Calculated properties

The (10-10) surface of wurtzite ZnS (P63mc) (13.0 Å film) was studied in DFT-LDA, where its E_vac − E_CBM equals 3.84 eV. As measured, ZnS (phase not stated) has an electron affinity of 3.9 eV (300 K).
Within HSE06@PBE, a sheet of 1T-HfSe2 (P-3m1) (2 layers) is found to have an E_vac − E_CBM of 4.68 eV.
Within PBE+D3(BJ)+U, the (110) face of B3 zinc(II) oxide (film thickness 9.8 Å) is found to have an E_vac − E_CBM of 4.69 eV. In the lab, ZnO (wurtzite, P63mc) shows an electron affinity of 4.57 eV (298 K).
Within DFT (PBE), the (100) face of theta-aluminium oxide (film thickness 17.4 Å) is found to have an E_vac − E_CBM of 2.50 eV. Experiment gives Al2O3 (amorphous) an electron affinity of 3 eV.
Within PBE+D3(BJ), an atomically thin sheet of 1T-PtSSe (1 layer thick) (remark: doubtful) is found to have an E_vac − E_CBM of 4.10 eV.
Within revTPSS, the (001) face of hafnium zirconate (P21/c, No. 14) (film thickness 8.0 Å) is found to have an E_vac − E_CBM of 2.73 eV.
Within HSE06@PBE, the (0001) surface of SnO2 (P3121) (8.5 Å film) is found to have an E_vac − E_CBM of 5.62 eV. Measurements on SnO2 (P42/mnm) find an electron affinity of 4.8 eV.
The (11-20) face of wurtzite zinc(II) selenide (P63mc, No. 186) (film thickness 11.9 Å) was studied in PBE+D3(BJ), where its E_vac − E_CBM equals 3.68 eV. Experiment gives ZnSe (F-43m) an electron affinity of 4.09 eV (300 K).